| compound | symmetry | theory | calculated bandgap energy [eV] | expt. |
|---|---|---|---|---|
| ordered AuSb0.5As0.5 | R-3m, rhombohedral | DFT-r2SCAN | 0.00 | - |
| CrV2O7 | Pa-3, cubic | DFT-HSE06 | 1.94 | - |
| La3TaO7 | P-1, triclinic | DFT-HSE06 | 5.16 | La3TaO7 (orthorhombic weberite, Cmcm): band gap 4.6 eV |
| C12H20N2O5 | P-1, triclinic | DFT-HSE06 | 2.36 | - |